PET-MAD-S 1.6 (machine-learned potential) predicts that orthorhombic Ti₃WRu₄ in Pmmm has a heat of formation of -0.58 eV per atom.

LDA gives SrPtGe2Si in I4mm a heat of formation of -0.71 eV per atom.

r2SCAN gives trigonal NaInZrF₆ in P312 a heat of formation of -3.30 eV per atom.

MS1 gives tetragonal YScO₂H₂ in P4̄m2 a heat of formation of -2.37 eV per atom.

BEEF-vdW gives tetragonal YPt₂Li in I4/mmm a heat of formation of -0.92 eV per atom.

MS2 gives cubic PbCl₃ in Fm3̄m (remark: doubtful: it includes the strain energy of another functional's geometry) a heat of formation of -0.77 eV per atom.

BEEF-vdW predicts that Lu2PbCl2 in R-3m has a heat of formation of -1.27 eV per atom.

revTPSS predicts that MgZnTh2N4 in Pmm2 (remark: doubtful: it includes the strain energy of another functional's geometry) has a heat of formation of -1.05 eV per atom.

HSE06 gives trigonal RbHgScF₆ in P312 (remark: doubtful: it includes the strain energy of another functional's geometry) a heat of formation of -3.01 eV per atom.

r2SCAN+D3(BJ) predicts that trigonal HfZr₂S₅Se in P3m1 has a heat of formation of -1.83 eV per atom.

MS0 predicts that Sr2La2NaLiS2Se4 in Amm2 (remark: doubtful: it includes the strain energy of another functional's geometry) has a heat of formation of -1.95 eV per atom.

LDA predicts that trigonal CaCd₅P₄ in P3̄m1 has a heat of formation of -0.28 eV per atom.

HSE06 predicts that tetragonal LaZn₂HgSi in I4mm has a heat of formation of -0.47 eV per atom.

HSE06 predicts that cubic Ca₃InO in Pm3̄m (remark: doubtful: it includes the strain energy of another functional's geometry) has a heat of formation of -1.44 eV per atom.

r2SCAN+rVV10 predicts that MgGeAs2 in Pna21 has a heat of formation of -0.34 eV per atom.

r2SCAN gives cubic Mg₄Zn₃CdIn₄ in P4̄3m a heat of formation of -0.08 eV per atom.